Simulation summary

optB86b-vdW on r2SCAN geometries gives interstitial rhodium (Rhᵢ) in dinickel silicide (space group Pnma, orthorhombic) (remark: not checked against measurements; it pushes an atom of Ni off its site) a solution energy of Rh relative to bulk Rh of 2.51 eV. r2SCAN+rVV10 on rescaled r2SCAN geometries predicts that interstitial nitrogen (Nᵢ) in niobium trialuminide (space group I4/mmm, tetragonal) (most stable site, N next to 5 Al and 1 Nb, N taken from NH3 with release of H2) (remark: not checked against measurements) has a solution energy without ZPE correction of 1.58 eV and an impurity solution energy after r2SCAN zero-point correction of 1.15 eV. RPBE on r2SCAN geometries predicts that Be on Ru's site in Ru2Al3 (space group I4/mmm) (rich limits set by the pure elements or spontaneous vacancies, ignoring other compounds) (remark: not checked against measurements) has a defect formation energy of dissolved Be, Ru-rich chemical potentials, bulk Be reference of 1.87 eV and a defect formation energy of dissolved Be, Al-rich chemical potentials, bulk Be reference of 0.18 eV. PBEsol on r2SCAN geometries predicts that gallium incorporated on the aluminum sublattice (Ga_Al) in ruthenium aluminide (space group Pm3̄m, cubic) (remark: not checked against measurements) has a solution energy of Ga relative to bulk Ga and bulk Al of 0.60 eV. DFT (r2SCAN) gives interstitial phosphorus (Pᵢ) in purple plague (space group Fm3̄m, cubic) (most stable site, P takes a site of Au and pushes that atom out, P next to 8 Al, host Au displaced off the lattice sites, P taken from PH3 with release of H2) (remark: not checked against measurements; the lowest interstitial has a host atom off its site, which may take a high barrier to reach; in the undisturbed crystal it would dissolve less, bind to vacancies more strongly and perhaps move faster) a solution energy without ZPE correction of 1.75 eV and a solution energy E_sol including zero-point energy of 1.55 eV. RPBE on r2SCAN geometries gives indium incorporated on the titanium sublattice (In_Ti) in CNTi₂ (space group I4₁/amd, tetragonal) (an ordered alloy) (remark: not checked against measurements) a solution energy of In relative to bulk In and bulk Ti of 6.10 eV. RPBE on r2SCAN geometries predicts that Ir on N's site in TiN (space group Fm-3m) (rich limits set by the pure elements or spontaneous vacancies, ignoring other compounds) (remark: not checked against measurements) has a defect formation energy of dissolved Ir, Ti-rich chemical potentials, bulk Ir reference of 4.79 eV and a defect formation energy of dissolved Ir, N-rich chemical potentials, bulk Ir reference of 6.55 eV. r2SCAN+rVV10 on r2SCAN geometries predicts that an extra W atom in organosilicate glass (SiCOH) with CH2 as a quarter of its bridges (charge 0, mean over cells' lowest sites) (remark: not checked against measurements; the glass is a bond-switching model) has a solution energy referenced to bulk W of 4.84 eV and an incorporation energy relative to an isolated W atom of -3.51 eV. DFT (r2SCAN) gives interstitial osmium (Osᵢ) in vanadium aluminum carbide (space group P6₃/mmc, hexagonal) (remark: not checked against measurements) a solution energy of Os relative to bulk Os of 3.38 eV. optB86b-vdW on r2SCAN geometries gives beryllium incorporated on the aluminum sublattice (Be_Al) in scandium trialuminide (space group Pm3̄m, cubic) (rich limits set by the pure elements or spontaneous vacancies, ignoring other compounds) (remark: not checked against measurements) a defect formation energy of dissolved Be, Al-rich chemical potentials, bulk Be reference of 0.69 eV and a defect formation energy of dissolved Be, Sc-rich chemical potentials, bulk Be reference of 0.05 eV. RPBE on r2SCAN geometries gives iridium incorporated on the nitrogen sublattice (Ir_N) in tantalum nitride (space group P6̄2m, hexagonal) (remark: not checked against measurements; may not be converged with the cell's size) a solution energy of Ir relative to bulk Ir and N₂ of 7.12 eV. PBEsol on r2SCAN geometries predicts that interstitial rhenium (Reᵢ) in niobium nitride (Nb₄N₃) (space group I4/mmm, tetragonal) (remark: not checked against measurements) has a solution energy of Re relative to bulk Re of 7.26 eV. PBEsol on r2SCAN geometries gives an extra Mo atom in borophosphosilicate glass with three B and two P to 14 Si (charge +3, Fermi level at mid-gap, mean over cells' lowest sites) (remark: not checked against measurements; the glass is a bond-switching model) a solution energy referenced to bulk Mo of 7.27 eV and an incorporation energy relative to an isolated Mo atom of 0.16 eV. PBE0-D3(BJ) on r2SCAN+rVV10 geometries predicts that one N2 molecule in ZrSiO₄ in non-crystalline form (at one cell's lowest site, centred 2.61 Å from the nearest atom of the undisturbed glass, closest contact N to O 2.65 Å) (remark: not checked against measurements; a learned potential made the glass) has an incorporation energy E_inc (free-gas reference, negative means bound) of -0.17 eV. DFT (r2SCAN) predicts that iron incorporated on the boron sublattice (Fe_B) in hafnium diboride (space group P6/mmm, hexagonal) (rich limits set by the pure elements or spontaneous vacancies, ignoring other compounds) (remark: not checked against measurements; may not be converged with the cell's size) has a defect formation energy of dissolved Fe, Hf-rich chemical potentials, bulk Fe reference of 2.74 eV and a defect formation energy of dissolved Fe, B-rich chemical potentials, bulk Fe reference of 4.34 eV. PBEsol on r2SCAN geometries predicts that Fe on Ir's site in IrO2 (space group P42/mnm) (remark: not checked against measurements) has a solution energy of Fe relative to bulk Fe and bulk Ir of -1.01 eV. RPBE on r2SCAN geometries predicts that rhodium incorporated on the molybdenum sublattice (Rh_Mo) in molybdenum mononitride (space group Pnma, orthorhombic) (remark: not checked against measurements; the perfect host can distort, which makes this less sure) has a solution energy of Rh relative to bulk Rh and bulk Mo of 2.24 eV. optB86b-vdW on r2SCAN geometries predicts that interstitial rhenium (Reᵢ) in molybdenum disilicide (space group I4/mmm, tetragonal) (remark: not checked against measurements; may not be converged with the cell's size; it pushes an atom of Mo off its site) has a solution energy of Re relative to bulk Re of 7.19 eV. optB86b-vdW on r2SCAN geometries gives Ge on B's site in ZrB2 (space group P6/mmm) (rich limits set by the pure elements or spontaneous vacancies, ignoring other compounds) (remark: not checked against measurements; may not be converged with the cell's size) a defect formation energy of dissolved Ge, Zr-rich chemical potentials, bulk Ge reference of 1.62 eV and a defect formation energy of dissolved Ge, B-rich chemical potentials, bulk Ge reference of 3.20 eV. RPBE on r2SCAN geometries gives antimony incorporated on the tungsten sublattice (Sb_W) in tungsten mononitride (space group Pm3̄m, cubic) (remark: not checked against measurements) a solution energy of Sb relative to bulk Sb and bulk W of 4.90 eV. optB86b-vdW on r2SCAN geometries predicts that magnesium incorporated on the ruthenium sublattice (Mg_Ru) in intermetallic RuTi (space group Pm3̄m, cubic) (remark: not checked against measurements) has a solution energy of Mg relative to bulk Mg and bulk Ru of 2.20 eV. PBEsol on r2SCAN geometries predicts that Zr_i in amorphous TiB₂ (relaxed from the largest voids, mean over sites) (remark: not checked against measurements; a learned potential made the glass; the glass settled further at some sites; an estimate, as the glass settled further at some sites) has a solution energy referenced to bulk Zr of -1.64 eV. DD-PBE0 on r2SCAN geometries gives a single Ir impurity atom in H-free SiOC glass with 9% C (charge +2, Fermi level at mid-gap, mean over cells' lowest sites) (remark: not checked against measurements; the glass is a bond-switching model) an incorporation energy relative to an isolated Ir atom of -0.59 eV. RPBE on r2SCAN geometries predicts that Hf on Au's site in Au (space group Fm-3m) (remark: not checked against measurements) has a solution energy of Hf relative to bulk Hf of -1.55 eV. PBEsol on r2SCAN geometries predicts that an extra In atom in densified amorphous SiO2 (charge +3, Fermi level at mid-gap, mean over cells' lowest sites) (remark: not checked against measurements; the glass is a bond-switching model) has a solution energy referenced to bulk In of 5.48 eV and an incorporation energy relative to an isolated In atom of 2.76 eV. PBEsol on rescaled r2SCAN geometries predicts that P trapped at a vacancy of Rh in RhSi (space group Pnma) (P next to 5 Rh and 3 Si, one Si atom moved from its own site to a site of Rh, including the vacancy's formation, P taken from PH3 with release of H2, removed Rh referred to the pure element) (remark: not checked against measurements) has a solution energy without ZPE correction of 2.80 eV and an impurity solution energy after r2SCAN zero-point correction of 2.63 eV. optB86b-vdW on r2SCAN geometries predicts that Ti on Nb's site in Nb2N (space group P-31m) (remark: not checked against measurements) has a solution energy of Ti relative to bulk Ti and bulk Nb of -0.73 eV. optB86b-vdW on r2SCAN geometries gives Y on Ti's site in TiSi (space group Pnma) (rich limits set by the pure elements or spontaneous vacancies, ignoring other compounds) (remark: not checked against measurements) a defect formation energy of dissolved Y, Ti-rich chemical potentials, bulk Y reference of 1.00 eV and a defect formation energy of dissolved Y, Si-rich chemical potentials, bulk Y reference of -0.54 eV. DFT (r2SCAN) gives beryllium incorporated on the aluminum sublattice (Be_Al) in platinum dialuminide (space group Fm3̄m, cubic) (rich limits set by the pure elements or spontaneous vacancies, ignoring other compounds) (remark: not checked against measurements) a defect formation energy of dissolved Be, Pt-rich chemical potentials, bulk Be reference of -0.16 eV and a defect formation energy of dissolved Be, Al-rich chemical potentials, bulk Be reference of 1.29 eV. PBEsol on r2SCAN geometries gives rhenium incorporated on the silicon sublattice (Re_Si) in zirconium disilicide (space group Cmcm, orthorhombic) (the lowest of the inequivalent sites, rich limits set by the pure elements or spontaneous vacancies, ignoring other compounds) (remark: not checked against measurements) a defect formation energy of dissolved Re, Zr-rich chemical potentials, bulk Re reference of 1.30 eV and a defect formation energy of dissolved Re, Si-rich chemical potentials, bulk Re reference of 2.44 eV. PBEsol on r2SCAN geometries predicts that an extra scandium atom in organosilicate glass (SiCOH) in which every Si bears one methyl group (charge 0, mean over cells' lowest sites) (remark: not checked against measurements; the glass is a bond-switching model) has a solution energy referenced to bulk Sc of 1.48 eV and an incorporation energy relative to an isolated Sc atom of -3.06 eV. PBEsol on r2SCAN geometries predicts that silver incorporated on the nickel sublattice (Ag_Ni) in intermetallic Ni₂Al₃ (space group P3̄m1, trigonal) (rich limits set by the pure elements or spontaneous vacancies, ignoring other compounds) (remark: not checked against measurements) has a defect formation energy of dissolved Ag, Ni-rich chemical potentials, bulk Ag reference of 1.60 eV and a defect formation energy of dissolved Ag, Al-rich chemical potentials, bulk Ag reference of 0.04 eV.